Calculated properties

BaMgZn2Ga2 (11-20) (space group P-3m1), 8.8 Å slab; HSE12s; calculated energy gap 0.00 eV
Au3SnP7 (space group P21/m), Sb substituting for P (site 3 of 4), 1 in 28; PBEsol0 (remark: doubtful); calculated largest spacing between adjacent energy levels near the Fermi level 0.970 eV; calculated electronic gap between occupied and empty levels 0.970 eV
Ba3AlSn2O9 (space group P-3m1), neutral H_i center, 30-site supercell, all Δμ = 0 relative to the elemental phases; r2SCAN; defect formation enthalpy ΔHf -1.70 eV
stibnite Sb2S3 (space group Pnma), V substituting for Sb (3-fold site), 12.5% V; HSE06; calculated largest spacing between adjacent energy levels near the Fermi level 1.454 eV; calculated electronic gap between occupied and empty levels 1.454 eV; total spin magnetic moment of the cell 2 μB; max. atomic spin moment ms 1.890 μB [lab value: undoped Sb2S3 (antimonite, Pnma): band gap 1.7 eV]
Ba3Ni2O6 (space group I4/mmm), Cd_Ni center, on 1 of 8 sublattice sites; HISS; total spin magnetic moment of the cell 10 μB; max. atomic spin moment ms 2.038 μB
MoCoGa (110) (space group F-43m), 5.9 Å slab; HISS; calculated energy gap 0.00 eV
TiMo5PtAl (space group Pmm2), neutral Pt vacancy, 32-atom cell; OFR2; mean density of states in a window of roughly ±0.4 eV centred on EF 0.942 states/eV per atom
SrZnC2N4 (space group P21/m), neutral Sr vacancy, 32-atom cell, from the pure elements; r2SCAN; defect formation enthalpy ΔHf 8.45 eV
MoVS3Se (space group Pm), isolated sheet, number of layers: 2; r2SCAN+D3(BJ); mean nearest-neighbor separation 2.376 Å; height difference Δz between the highest and lowest atoms 9.292 Å; average interlayer distance d 6.034 Å
CrSeBr (chromium selenide bromide) (space group P3m1), isolated sheet, number of layers: 3; rVV10+SOC; net magnetization 1.00 μB per atom
Sr2MgGa2As4 (space group C2/m); OFR2 (remark: doubtful: it includes the strain energy of another functional's geometry); enthalpy of formation -0.76 eV per atom
Mn2IrN (11-20) (space group P-6m2), 4.0 Å slab; HSE06 (remark: doubtful: it includes the strain energy of another functional's geometry); surface energy -0.25 J m-2
ordered Cd0.125Hg0.375Zn0.5Te (space group Pmm2), neutral V_Te center (next to 1 Cd, 2 Hg and 1 Zn), 32-site supercell, all Δμ = 0 relative to the elemental phases; r2SCAN; defect formation enthalpy ΔHf 2.09 eV
Mg4PdAg2 (space group R-3m), Cd_Ag center, on 1 of 8 sublattice sites; r2SCAN; mean density of states in a window of roughly ±0.4 eV centred on EF 0.303 states/eV per atom
SrPtGa (space group P-6m2); r2SCAN; volume per atom 24.3 Å^3/atom
Ga3AlBAs5 (100) (space group Imm2), 3.8 Å slab; r2SCAN; E_vac − E_VBM 5.28 eV
Sc3Ag3TeSe5 (space group P31m); r2SCAN; harmonic mean of the directional hole effective masses 0.297 m_e; Hill shear modulus 20.27 GPa; Young's modulus E in the Hill approximation 55.14 GPa; ΔH_mix relative to ScAgTe2 (P-3m1) and ScAgSe2 (P-3m1) 5.216 meV per atom; ν (Hill average) 0.360; isotropic aggregate VP 3.929 km s⁻¹
ZrTiN (100) (space group Pmn21), 6.3 Å slab; PBEsol; mean density of states in a window of roughly ±0.2 eV centred on EF 1.032 states/eV per atom
LuB2C (010) (space group Pbam), 13.5 Å slab; r2SCAN+D4; mean density of states in a window of roughly ±0.2 eV centred on EF 0.219 states/eV per atom
NbW7 (space group P4/mmm); r2SCAN; cell length a 4.500 Å; lattice constant c 6.366 Å
Ta2NbMo3 (110) (space group P4/mmm), 4.5 Å slab; HISS; work function φ 4.62 eV
Y8CN3 (space group R-3m), neutral V_C center, 48-site supercell, all Δμ = 0 relative to the elemental phases; PBEsol; defect formation enthalpy ΔHf 1.86 eV
LiBaBiI6 (space group P312); PBEsol; volume per atom 41.8 Å^3/atom
Ag6Cu (space group R-3); r2SCAN+D3(BJ)-ATM; mean density of states in a window of roughly ±0.4 eV centred on EF 0.261 states/eV per atom
Ca3InN3 (space group P63/m); PBEsol+D3(BJ); calculated largest spacing between adjacent energy levels near the Fermi level 0.587 eV; calculated electronic gap between occupied and empty levels 0.587 eV
Fe3Pd2 (space group P4/mmm), Pt substituting for Pd (site 2 of 2), 25% Pt; HISS; mean density of states in a window of roughly ±0.4 eV centred on EF 0.250 states/eV per atom; spin polarization near EF -25.40 %; total spin magnetic moment of the cell 20.66 μB; max. atomic spin moment ms 3.547 μB
KNaBeGeCl6 (space group R3); MACE-MPA-0 (machine-learned potential); volume per atom 29.9 Å^3/atom
Pt5Ni3Ge7Si (space group Pm), Al_Ge center (site 7 of 7), on 1 of 21 sublattice sites; HSE06; mean density of states in a window of roughly ±0.4 eV centred on EF 0.215 states/eV per atom
CrIr5 (10-10) (space group P-62m), 4.1 Å slab; r2SCAN (remark: doubtful); work function φ 5.19 eV
Ca2ZrSnS6 (010) (space group P21/c), 10.5 Å slab; PBEsol; surface energy 0.59 J m-2
CdBiSb (space group P3m1), (11-20) surface, 10.6 Å film; PBEsol; calculated energy gap 0.00 eV
PtHg (space group P4/mmm); r2SCAN; enthalpy of formation -0.01 eV per atom